First-principles data

At the DFT-r2SCAN level, Sc2NbSiO7 (space group Cm) shows a ⟨d⟩ from the Si site to its 5 NNs of 1.872 Å.